DFT results

DFT-r2SCAN run on wurtzite AlN (P63mc), B on Al's site next to Ca on Al's site, in its lowest form at each charge (remark: not checked against measurements) finished: defect relaxation volume in charge state +1 at EF = E_VBM = 8.2 Å^3, relaxation volume (charge state +1, electron reservoir at the CBM) = 15.0 Å^3, dΔE_f/dε for (001) in-plane biaxial strain (positive in tension), q = +1, εF = 0 at the VBM = -121 meV/%, strain derivative of the defect formation energy for uniaxial stress along [100] (tensile strain positive), charge state +1, EF at the VBM, minimum over defect orientations = -85 meV/%, maximum strain derivative of the defect formation energy over orientations, uniaxial tension along [100], charge state +1, Fermi level at the VBM = 39 meV/%
DD-r2SCAN run on HfO2 (Pca21), Ta on Hf's site next to interstitial H, in its lowest form at each charge (remark: the pair may not be bound; not checked against measurements) finished: defect relaxation volume in charge state +2 at EF = E_VBM = -1.6 Å^3, relaxation volume (charge state +2, electron reservoir at the CBM) = 2.0 Å^3, dΔE_f/dε for (001) in-plane biaxial strain (positive in tension), q = +2, εF = 0 at the VBM = 30 meV/%, strain derivative of the defect formation energy under uniaxial tension along [100], charge state +2, Fermi level at the VBM = -42 meV/%
DFT-r2SCAN run on theta-Al2O3 (C2/m), Hf on Al's site next to Hf on Al's site, in its lowest form at each charge (remark: not checked against measurements) finished: relaxation volume ΔV_rel of the 0 charge state = 20.9 Å^3, slope of the defect formation energy versus biaxial strain in the (001) plane (tensile positive) for charge state 0 = -432 meV/%, formation energy change per unit tensile strain under [100] uniaxial stress, defect charge 0 = -52 meV/%